Computed values

We ran r2SCAN+rVV10 on interstitial Fe in cristobalite-like GeSe2 (I-42d) (remark: a lower state may be missing; this charge state isn't settled) and found that its Fe site-projected magnetic moment inside the PAW augmentation sphere, defect charge +2 is 3.41 μB, its Fe site-projected magnetic moment inside the PAW augmentation sphere, defect charge +1 is 2.90 μB, its Fe site-projected magnetic moment inside the PAW augmentation sphere, defect charge -1 is 2.85 μB and its Fe site-projected magnetic moment inside the PAW augmentation sphere, defect charge -4 is 3.14 μB.